At the r2SCAN+rVV10 level, ruthenium substituting for gallium in ordered Ga$_{0.5}$Al$_{0.5}$Sb (P-4m2, No. 115) (chemically ordered alloy) (remark: this charge state isn't settled) shows a d$_{min}$(Ru–Sb), q = -1 of 2.56 Å and a Ru displacement from the ideal lattice site, charge state -1 of 0.01 Å.

At the DFT (r2SCAN) level, 7.6×10²⁰ cm⁻³ B-doped SiC (polytype 3C, F-43m, Si-site dopant fraction 1.56%) (neutral dopants on a regular lattice, r2SCAN cell of the dopant-free crystal, SOC off) (remark: not checked against measurements) shows a penetration of the Fermi level into the valence band of the impurity-free host with as many holes in a uniform negative background of 0.096 eV.

According to r2SCAN+rVV10, the etch step *NH + HI(g) → I (on 1 Ga) + *NH-H (HI splitting its H-I bond) on F/H-terminated GaN(10-10) (one F per surface Ga, one H per surface N) (0.99 nm² surface cell) (remark: not checked against measurements) has an adsorption energy ΔE$_{ads}$ of the unreacted species (more negative = more strongly bound) of -0.48 eV and an E$_{rxn}$ (product minus isolated reactants) of 0.86 eV.

According to HSEsol, magnesium substituting for silicon complexed with magnesium substituting for silicon in α-quartz SiO$_2$ (most stable geometry for each charge state) (remark: the supercell may bias an open shell's anisotropy; depends on the cell's size; not checked against measurements) has a slope of defect formation energy vs. (001) biaxial tensile strain, charge state -1, Fermi level at VBM of -154 meV/%, a lowest slope of formation energy vs. tensile strain among defect orientations, uniaxial stress along [100], charge -1, Fermi level at the valence band maximum of -83 meV/% and a maximum strain derivative of the defect formation energy over orientations, uniaxial tension along [100], charge state -1, Fermi level at the VBM of -56 meV/%.

At the LAK on r2SCAN geometries level, an O atom (bonded to 1 Ga and 2 Zn; 2.95 Å from the defect) at interstitial H (charge -1; as H on metal; nearest metals Ga at 1.7 Å, Zn at 1.7 Å, Ga at 2.6 Å, Zn at 2.9 Å and Zn at 3.3 Å) in amorphous Ga-Zn mixed oxide with a molar Ga-to-Zn ratio of 1:2 (remark: such values missed their lab check; a learned potential made the glass; usually not the lowest form at this charge) shows a nuclear quadrupole coupling constant C_Q of ¹⁷O of 2.38 MHz.

At the HSE06 on r2SCAN geometries level, the nearest metal to an H on metal at an O vacancy holding one H (charge -1; with two electrons trapped on metals) in amorphous In-Ga-Zn oxide (In:Ga:Zn = 10:1:1) (remark: such values missed their lab check, which had only other elements; a learned potential made the glass; most sites may ionize in a larger cell; some sites aren't minima in HSE06; some sites include a lasting rearrangement of the glass; most sites are probably less stable than at charge +1) shows a mean magnitude of the ¹¹⁵In quadrupolar coupling constant C_Q over 17 sites where that atom is In of 257 MHz, a lowest absolute value of C_Q(¹¹⁵In) across 17 sites occupied by indium of 73 MHz, an upper end of the range of ¹¹⁵In C_Q magnitudes at 17 indium sites of 461 MHz, a variability (1 SD) in the magnitude of the ¹¹⁵In QCC (C_Q) across 17 In-occupied sites of 109 MHz, a ¹¹⁵In NQCC magnitude abs(C_Q), averaged over the 11 sites where it is bonded to 4 O and 1 H of 264 MHz and a ¹¹⁵In NQCC magnitude abs(C_Q), averaged over the 6 sites where it is bonded to 5 O and 1 H of 245 MHz.

At the HSE06 on r2SCAN geometries level, an O atom (bonded to 2 In, 1 Ga and 1 Zn; 3.35 Å from the defect) at an O vacancy holding two H (charge +2; as one H on metal and a hydroxyl; the missing O was bonded to 3 In and 1 Zn; nearest metals Zn at 1.9 Å, In at 2.1 Å, In at 2.2 Å, Ga at 3.7 Å and In at 3.8 Å) in amorphous multicomponent oxide with In, Ga and Zn cations in a mole ratio of 2:1:2 (remark: such values missed their lab check; a learned potential made the glass) shows a nuclear quadrupole coupling constant C_Q of ¹⁷O of -3.90 MHz.

According to DFT (r2SCAN), one impact of a neutral 25 eV Ar atom on initially bare TiN(100), after 2.8 exchanges per nm² of N for 3 Cl (incident along the normal, aimed at a point 0.1 Å from the highest Ti atom, on a line that passes 0.10 Å from Ti at the top and 0.09 Å from N 1.9 Å below the top, slab at 0 K, at the moment of the greatest force on the projectile) (remark: not checked against measurements; one trajectory, not a mean) has a P.E. w.r.t. the resting slab and a non-interacting projectile of 16.00 eV.

At the r2SCAN+rVV10 level, wurtzite AlN with 8.33% Ca and 8.33% Hf on the cation sublattice ((0001) film, +3% biaxial strain, Al$_{40}$Ca$_4$Hf$_4$N$_{48}$ SQS cell, homogeneous polarization switching via the h-BN-like structure) shows a mean distance moved by the anions relative to the cations of 0.990 Å and an average effective charge carried by an anion during switching of -3.09 e.

At the HSE06 on r2SCAN+rVV10 geometries level, Hf$_{0.5}$Zr$_{0.5}$O$_2$ in the tetragonal P42/nmc structure with Al replacing 12.5% of the cations, charge-balanced by vacancies on 3.12% of the O sites (film constrained in plane to the (001) net of the polar phase, biaxially strained by 0%, own lowest-energy orientation, alloy modeled by one Hf$_{14}$Zr$_{14}$Al$_4$O$_{62}$ SQS) (remark: not checked against measurements; a more distorted form of the stress-free polar phase is lower; the tetragonal cell is distorted, and is tetragonal only on average) shows a top of the occupied states relative to that of the polar orthorhombic Pca2_1 film, anion-aligned of -0.02 eV and a CBM position referenced to the CBM of the polar Pca21 film, using anion alignment of 0.53 eV.

According to harmonic transition-state theory on optB88-vdW//rev-vdW-DF2, the reaction Hf(cyclo[CCHCHCHCH])(CH3)2(Cp)* → Hf(CH3)2(Cp)* + cyclo[CCHCHCHCH]* on Si-terminated HfSi(210) (axes b < c < a) (remark: the same calculation in rev-vdW-DF2 missed its lab check on barriers) has a log10 of the reverse rate coefficient in s⁻¹ per surface site at 300 °C, for unit coverages of the reacting species of -0.7.

According to RPBE, W diffusion along the Σ17 (530)[001] symmetric tilt grain boundary in bcc Mo (remark: the same calculation in r2SCAN missed its lab check) has a solute segregation energy from the preferred site in bulk molybdenum (negative for binding) of 0.01 eV.

According to PW6B95-D3(BJ)//ωB97X-D3(BJ), the gas-phase addition of HCOOH to MoOCl$_4$ to form Mo(HCOO)(OH)Cl$_4$ (remark: not checked against measurements; a species has a lower, rearranged form) has a heat of reaction ΔH at 298 K of 76.9 kJ mol⁻¹.

According to PBE0-D3(BJ) on r2SCAN+rVV10 geometries, the reaction Si-O + H2S → Si-SH + H-O of one molecule with one Si-O bond in amorphous SiOCN network in which 11% of the atoms are hydrogen (simulation cell Si$_{40}$O$_{40}$N$_{18}$C$_{10}$H$_{14}$) (one bond selected for low E$_{TS}$, r = 1.63 Å, CN(attacked Si) = 4 O, CN(leaving O) = 2 Si, θ(Si–O–Si) = 156°) (remark: not checked against measurements; the glass is a bond-switching model) has a ΔE(free molecule + empty glass → pre-reaction complex) of -0.61 eV.

According to hybrid DFT (HSE06), nickel substituting for lanthanum in A-type La$_2$O$_3$ (N↑ − N↓ equivalent to 2 μB at q = -1 and 1 μB at q = -2, higher-lying local minimum at q = -2) (remark: it has rearranged away from the named sites; one vibration describes it poorly; the host also self-traps holes; such barriers missed their lab check, and real ones can be far lower) has a non-radiative hole-capture barrier by Marcus theory, starting from charge state -2 of 0.70 eV.

According to ωB97M-V/C-PCM//B3LYP-D4, OH⁻ attack on an In(OH)$_2$(H$_2$O)-AsH$_2$ cluster representing InAs with In–As bond rupture in aqueous medium (etchant at 1 mol/L, no additional explicit waters, hydrolysis path) (remark: this method missed its lab check; the metal has fewer neighbors than in many solids, so may react far more easily than its film; the metal may hold too few waters; with so few waters the barrier may be far off; ωB97M-V's barriers on metals are below measured ones) has a largest free energy barrier at 25 °C measured from the reactants or any preceding minimum of 104.7 kJ mol⁻¹ and a log₁₀(k$_{TST}$/s⁻¹) per bond (25 °C, [etchant] = 1 M) of -5.6.

According to PBE0-D3(BJ) on r2SCAN+rVV10 geometries, the reaction Nb-O + NH3 → Nb-NH2 + H-O of one molecule with one Nb-O bond in glassy Nb$_2$O$_5$ (single typical site: bond length 2.05 Å, Nb under attack with 7 O neighbors, departing O with 2 Nb neighbors and a bond angle of 110°) (remark: not checked against measurements; a learned potential made the glass; other bonds change too; the search is unsure in glasses with a metal) has a ΔE(free molecule + empty glass → pre-reaction complex) of -0.58 eV.

According to RPBE//rev-vdW-DF2, the step Ir(CH$_2$CHCH$_2$)(CO)$_3$* + O* → Ir(CH$_2$CCH$_2$)(CO)$_3$* + OH* on Ir(211) with a preadsorbed O coverage of 7.7 nm⁻² (surface cell area 1.82 nm²) (remark: an adsorbed state may be short-lived; it may split as it lands; the barrier may be too high, as the path starts above the reactants' lowest state) has a ΔE‡ from the separately adsorbed reactants of 2.60 eV.

According to harmonic transition-state theory on RPBE//rev-vdW-DF2, the reaction Rh(CH2CHCHCH2)(Cp)* → Rh(Cp)* + CH2CHCHCH2* on Rh(211) precovered with 7.9 O per nm² (surface cell area 1.78 nm²) (remark: the surface itself rearranges; the layer rearranges into a higher form than its reference, and a lower one may exist; only an estimate, as no saddle converged; may be too fast, as any rise to the separated fragments isn't counted; the reactant is unbound in this method, so this means little) has a log10 of the forward rate constant in s⁻¹ at 200 °C of 10.7, a log10 of the forward rate constant in s⁻¹ at 300 °C of 11.2 and a log10 of the forward rate constant in s⁻¹ at 400 °C of 11.5.

At the HSE06 ΔSCF on r2SCAN+rVV10 geometries level, a C atom (in CH3; bonded to 3 H, and to Ga of the surface) of reacted AlMe2Cl (split into CH3AlCl (on Ga and O) and CH3 (on Ga)) on bare β-Ga2O3(010) (coverage 0.73 per nm²) (remark: its lab check passed, but had no case like this; the surface is metastable, as it has a lower form; other products may be lower) shows a C 1s core ionization energy (relative to the vacuum level of the surface with no adsorbate, calibrated using one experimental peak) of 289.11 eV.

At the RPBE//rev-vdW-DF2 level, SiHCl$_3$(ad) → SiHCl$_2$(ad) + Cl(ad) on Ni/Si-terminated NiSi(111) precovered with PF$_3$ at 2.6 × 10¹⁴ cm⁻² (surface cell area 1.16 nm²) (remark: the layer rearranges into a higher form than its reference, and a lower one may exist; the saddle is mainly another motion than the bond's breaking; it binds differently on the clean surface) shows a difference in gas-referenced transition-state energy between the covered and clean surfaces (covered − clean) of 0.50 eV.

At the HSE06 on r2SCAN geometries level, an O atom (bonded to 1 Ga and 3 Zn; 2.73 Å from the defect) at an O vacancy (charge 0; the missing O was bonded to 5 Zn; nearest metals Zn at 1.9 Å, Zn at 2.0 Å, Zn at 2.1 Å, Zn at 2.4 Å and Zn at 2.6 Å) in amorphous Ga-Zn mixed oxide with a molar Ga-to-Zn ratio of 1:5 (remark: such values missed their lab check; a learned potential made the glass) shows a nuclear quadrupole coupling constant C_Q of ¹⁷O of -3.24 MHz.

At the PBEsol on r2SCAN geometries level, Cr migration by the interstitial mechanism in RuSi (Pm-3m) (remark: not checked against measurements; too small to resolve in some methods) shows a barrier to long-range 3D migration of 0.01 eV and an interstitial migration energy E$_m$ along a path that never takes a substitutional site of 0.01 eV.

At the hybrid DFT (HSE06) level, selenium substituting for oxygen in zircon (ZrSiO$_4$) (remark: the host's gap may be too narrow) shows a (+2/0) CTL above the VBM of 2.14 eV and a (+2/0) CTL below the CBM of 4.32 eV.

At the r2SCAN with semicore states level, an O atom (bonded to 3 In and 1 Zn at 2.11 to 2.39 Å) in amorphous In-Zn oxide (In:Zn = 5:1) (defect-free, quenched sample 5) (remark: such values missed their lab check; a learned potential made the glass) shows a nuclear quadrupole coupling constant C_Q of ¹⁷O of -2.85 MHz.

According to TASK, H-decorated O vacancy near the interface of amorphous Al$_2$O$_3$ on amorphous SiO$_2$ (5.2 Å deep in a-Al$_2$O$_3$, measured from interface 1) (remark: one site in one model; a metastable level in HSE06; the same calculation in HSE06 missed its lab check) has a thermodynamic transition level ε(0/-1) relative to the valence band maximum of amorphous Al$_2$O$_3$ of 4.09 eV.

At the r2SCAN+rVV10 level, the ligand transfer F* + AlCl(CH3)2 → Cl* + AlF(CH3)2, which hands Cl to a top In atom (originally bonded to 6 F; already with 2 Cl in place of as many F) on InF$_3$ (01-12) surface (1.17 nm² surface cell) (remark: the ligand ends on another atom) shows a product-state Cl-In distance between the atoms intended to bond of 4.50 Å.

At the r2SCAN+rVV10//rev-vdW-DF2 level, H adatom on Ru(10-15) already carrying 8.9 NH species/nm² (surface cell area 1.35 nm²) (remark: the same calculation in rev-vdW-DF2 missed its lab check on clean surfaces) shows a formation energy E$_f$ with respect to gaseous H$_2$ of -0.58 eV and an adsorption energy penalty vs. the clean surface (positive = weaker binding) of 0.17 eV.

At the HSE06 on r2SCAN geometries level, crystalline silicon (Fd-3m) with 3.9×10²⁰ cm⁻³ of selenium impurities occupying 0.781% of the lattice sites (neutral dopants on a regular lattice, r2SCAN cell of the dopant-free crystal, SOC off) (remark: not checked against measurements; its carriers are neither clearly free nor bound) shows a computed mean energy of the in-gap dopant band (VBM = 0) of 0.94 eV, a computed in-gap impurity band minimum (energy above the VBM) of 0.64 eV, a computed highest energy of the in-gap dopant band relative to the VB edge of 1.02 eV, a degree of filling of the impurity band in the forbidden gap of 97 %, an in-gap IB weight on Se of 12 % and an in-gap IB weight on the NN atoms of Se of 33 %.

At the harmonic transition-state theory on RPBE//rev-vdW-DF2 level, the reaction Si2H6* → SiH3SiH2* + H* on Si-terminated tetragonal MoSi2(112) precovered with 2.4 (CH3)3CN per nm² (1.65 nm² cell) (remark: the reactant is unbound in this method, so this means little) shows a log10 of the forward rate constant in s⁻¹ at 200 °C of -1.9, a log10 of the forward rate constant in s⁻¹ at 300 °C of 0.4 and a log10 of the forward rate constant in s⁻¹ at 400 °C of 2.0.

At the r2SCAN ΔSCF on r2SCAN+rVV10 geometries level, a surface Si atom (bonded to 3 Co and 3 Si, and to F of the adsorbate; 0.1 Å below the adsorbate-free surface's top heavy atom) beside intact adsorbed MoF6 on (111)-oriented CoSi$_2$ with a bare surface ending in the atomic planes Si, Co, Si (coverage 0.91 × 10¹⁴ cm⁻²) (remark: its lab check passed, but had no case like this; partly dissociated, with a bond stretched by over 18%; at best metastable, as a reacted form is lower) shows a BE(Si 2p3/2) relative to the Fermi edge with single-line experimental calibration of 100.02 eV, a Si 2p3/2 CLS relative to the substrate component of 0.63 eV, a Si 2p3/2 core-level shift excluding final-state screening, relative to the same line of the substrate of 0.60 eV and a final-state term of ΔE$_B$(Si 2p3/2) relative to the substrate peak of 0.03 eV.

According to LAK on r2SCAN geometries, a Zn atom (bonded to 4 O; to 5 O without the defect; 3.13 Å from the defect) at an O vacancy holding one H (charge -1; as H on metal; the missing O was bonded to 3 In and 1 Zn; nearest metals Zn at 2.1 Å, In at 2.3 Å, In at 2.5 Å, In at 2.5 Å and In at 2.8 Å) in low-density amorphous InGaZnO$_4$ (5.53 g/cm³) (remark: such values missed their lab check; a learned potential made the glass; it may ionize in a larger cell; metals trap two of the electrons, and in HSE06 such forms are almost never as stable as charge +1) has a nuclear quadrupole coupling constant C_Q of ⁶⁷Zn of -16.8 MHz.